Calculated properties

Within PBE+D3, K4IBr2Cl in I4/mmm (remark: doubtful: it includes the strain energy of another functional's geometry) is found to have a mixing energy relative to K4Br3Cl and K4I3Cl in the Im-3m structure of 8.340 meV/atom.